formula & system & method & remark & result \\
\hline
bare Co(0001) substrate & ordered monolayer of the phosphonic acid C12H27O3P (R-PO(OH)2 → RPO3H* + ½ H2, R = dodecyl), 3.81 molecules/nm², 1 per cell & r2SCAN+rVV10 on rev-vdW-DF2 geometries & this kind of calculation missed its lab check; such changes were mostly too negative & change in work function on coating -1.56 eV \\
β-Si$_{3}$N$_{4}$(0001) with OH at 6.0 × 10¹⁴ cm⁻² and NH at 6.0 × 10¹⁴ cm⁻² & ordered monolayer of the aminosilane C12H29NSi (O-H* + R-SiMe2(NMe2) → O-SiMe2R* + HNMe2, R = octyl), 2 molecules/nm², 1 per cell & r2SCAN+rVV10 on rev-vdW-DF2 geometries & this kind of calculation missed its lab check; such changes were mostly too negative & change in work function on coating (the step in the vacuum level, with no band bending) -1.09 eV \\
bare W(110) substrate & ordered monolayer of the alcohol C8H18O (R-OH → RO* + ½ H2, R = octyl), 4.72 molecules/nm², 1 per cell & BEEF-vdW on rev-vdW-DF2 geometries & this kind of calculation missed its lab check; such changes were mostly too negative & change in work function on coating -2.31 eV \\
bare Ru(0001) substrate & ordered monolayer of the thiol C12H26S (R-SH → RS* + ½ H2, R = dodecyl), 4.54 molecules/nm², 2 per cell & r2SCAN+rVV10 on rev-vdW-DF2 geometries & this kind of calculation missed its lab check; such changes were mostly too negative & change in work function on coating -2.01 eV \\
bare Cu(111) substrate & ordered monolayer of the phosphonic acid C12H27O3P (R-PO(OH)2 → RPO3* + H2, R = dodecyl), 4.55 molecules/nm², 1 per cell & rev-vdW-DF2 & this kind of calculation missed its lab check; such changes were mostly too negative & change in work function on coating -1.17 eV \\
bare Cu2O(111) & ordered monolayer of the amine C18H39N (R-NH2 → RNH2*, R = octadecyl), 3.23 molecules per nm², 1 per cell & BEEF-vdW on rev-vdW-DF2 geometries & this kind of calculation missed its lab check; such changes were mostly too negative; a non-stoichiometric surface may be more stable; includes a rearrangement of the surface & change in work function on coating (the step in the vacuum level, with no band bending) -2.41 eV \\
bare Ag(111) substrate & ordered monolayer of the thiol C2H6S (R-SH → RS* + ½ H2, R = ethyl), 3.97 molecules/nm², 2 per cell & rev-vdW-DF2 & this kind of calculation missed its lab check; without the metal adatoms that real thiolates bind; such changes were mostly too negative & change in work function on coating -0.61 eV \\
bare wurtzite ZnO(10-10) & ordered monolayer of the phosphonic acid C18H39O3P (R-PO(OH)2 → RPO3H* + H*, R = octadecyl, H* on a surface anion), 3.98 molecules/nm², 2 per cell & r2SCAN+rVV10 on rev-vdW-DF2 geometries & this kind of calculation missed its lab check; such changes were mostly too negative; a proton has passed between the heads, so the equation gives their average form & change in work function on coating (the step in the vacuum level, with no band bending) -0.22 eV \\
HfO$_{2}$(001) (monoclinic, clean surface) & ordered monolayer of the carboxylic acid C5H10O2 (R-COOH → RCOO* + H*, R = butyl, H* on a surface anion), 2.53 molecules/nm², 2 per cell & BEEF-vdW on rev-vdW-DF2 geometries & this kind of calculation missed its lab check; such changes were mostly too negative; includes a rearrangement of the surface & change in work function on coating (the step in the vacuum level, with no band bending) -1.64 eV \\
bare (101) surface of anatase TiO$_{2}$ & ordered monolayer of the phosphonic acid C2H7O3P (R-PO(OH)2 → RPO3H* + H*, R = ethyl, H* on a surface anion), 3.45 molecules/nm², 2 per cell & r2SCAN+rVV10 on rev-vdW-DF2 geometries & this kind of calculation missed its lab check; such changes were mostly too negative & change in work function on coating (the step in the vacuum level, with no band bending) -1.49 eV \\
WO$_{3}$(001) (monoclinic, clean surface) & ordered monolayer of the alcohol C10H5F17O (R-OH → RO* + H*, R = 1H,1H,2H,2H-perfluorodecyl, H* on a surface anion), 3.69 molecules/nm², 2 per cell & rev-vdW-DF2 & this kind of calculation missed its lab check; such changes were mostly too negative; protons moved, so the layer isn't quite the equation's product & change in work function on coating (the step in the vacuum level, with no band bending) -0.40 eV \\
bare Mo(110) substrate & ordered monolayer of the sulfonic acid C8H18O3S (R-SO3H → RSO3* + ½ H2, R = octyl), 4.09 molecules/nm², 2 per cell & optB88-vdW on rev-vdW-DF2 geometries & this kind of calculation missed its lab check; such changes were mostly too negative; noisy by about 0.05 eV & change in work function on coating -2.91 eV \\